First-principles data

crystal, space group, system, observed, theory, remark, result
Cs2GeP2, Ibam, -3.6% biaxial strain in the (100) plane, -, HSE06, -, mean atomic volume 33.4 Å^3/atom
kesterite-type Cu2ZnSiTe4, -, -, -, r2SCAN, -, mean atomic volume 26.6 Å^3/atom
RbAgTe, #187, -, -, LDA, -, Debye temperature (elastic) 184.5 K
VNO2F6, #65, pressure: 1 GPa, -, HSE06+D3(BJ), -, calculated direct band gap 5.207 eV
CaAg3Si, #107, -, -, LDA, -, heat of formation -0.22 eV/atom
ScGaN2, #8, -1% strain applied along the [010] axis, -, HSE06, -, mean atomic volume 12.4 Å^3/atom
Sr2CdSb2, Cmc21, +0.5% uniaxial strain along [001], -, revM11, -, calculated direct band gap 5.119 eV
Ra2LaFeO6, Fm-3m, -, -, HSE06, not the ground state, largest local magnetic moment (spin contribution) 2.883 μ_B
cubic BAs, -, -1% biaxial strain parallel to (110), -, LDA, -, strain energy 3.249 meV per atom; avg. in-plane stress (+ = tension) -3.882 GPa
NaAg2AuS2, #12, -, -, r2SCAN, -, highest Γ-point phonon frequency of the simulation cell 349.0 cm-1
HfTiZnCu, P4mm, -, -, PBEsol, -, bulk elastic modulus 129 GPa
CdZn3Si2O8, #166, -, -, r2SCAN, -, heat of formation -2.07 eV/atom
ScAl4Sb4P, I-4, -, -, r2SCAN, -, S-wave velocity of the polycrystalline material 2.389 km/s; Debye temperature (elastic) 260.9 K
Pt4Cu, #139, -, -, BEEF-vdW, -, mean atomic volume 15.2 Å^3/atom
NiAgCu3, #44, -, -, PBEsol, -, heat of formation 0.08 eV/atom
IO2F, #9, +1% biaxial strain parallel to (010), -, GW (G₀W₀@r2SCAN), -, calculated E_gap 4.02 eV
CoPtAl2, #26, -, -, PET-OMat-S (machine-learned potential), -, mean atomic volume 14.0 Å^3/atom
Ga2SeS, P3m1, +1% uniaxial strain along [1-100], -, LDA, -, strain energy 0.629 meV per atom; uniaxial stress (tension positive) 0.968 GPa
MgCdSe2, #8, -, -, r2SCAN, -, "relative permittivity ε_r (electronic contribution, averaged over directions) 5.174; n_avg (long-wavelength limit, mean over directions) 2.275"
AgNCO, Cmcm, -, -, RPA@r2SCAN, -, heat of formation 0.46 eV/atom
PbSi6C7, I-4m2, -, -, PBEsol, -, calculated E_gap 0.60 eV
BaHgZn2Ga, #44, pressure: 2 GPa, -, HSE06, -, calculated E_gap 0.00 eV
AlYPd2, P4/mmm, -, -, r2SCAN+rVV10, -, heat of formation -0.83 eV/atom
AgHg2AlTe4, #121, pressure: 1.5 GPa, -, evGW0@r2SCAN, -, calculated E_gap 1.03 eV
LiO8, Cm, -, -, PBEsol, "doubtful: the cells may differ in a second way, such as a distortion that only some of them made, so their differences needn't come from the stated change", frequency of the lowest Γ-point optical mode (negative values denote imaginary frequencies) -41.07 cm-1
AuPd2Sn, #156, -, -, PBEsol, -, orientationally averaged ρλ figure of merit 11.49 10⁻¹⁶ Ω m²; ρλ perpendicular to the c-axis 9.995 10⁻¹⁶ Ω m²; c-axis resistivity–mean free path product 16.38 10⁻¹⁶ Ω m²; polycrystalline Poisson's ratio ν (Hill average) 0.442; polycrystalline longitudinal elastic wave velocity v_l 3.423 km/s; S-wave velocity of the polycrystalline material 1.101 km/s
MgCd4S2Se3, Imm2, "+3% biaxial strain in the (001) plane, other dimensions held", -, r2SCAN, without LO-TO splitting, ω_max(Γ) 303 cm-1
TiRh2Al3, #6, -, -, PET-MAD-S 1.6 (machine-learned potential), without LO-TO splitting, ω_max(Γ) 413 cm-1
BaAuGa2Si, I4mm, -, -, WC, -, mean density of states in a window of roughly ±0.2 eV centred on E_F 0.432 states/eV per atom
LaHBrI, #160, pressure: 2 GPa, -, HSE06+D3, -, calculated E_gap 4.30 eV
D022 NbAl3, -, "uniaxially strained by -1.5% along [100], zero transverse strain", "unstrained NbAl3 (phase not stated): band gap 0 eV (metallic, no gap)", r2SCAN, -, calculated E_gap 0.00 eV
Ga5AlP4Sb2, #25, -, -, r2SCAN, -, lattice parameter along the a axis 4.014 Å; b 12.06 Å; c 5.676 Å; theoretical density 4.489 g/cm³; ⟨d_NN⟩ 2.419 Å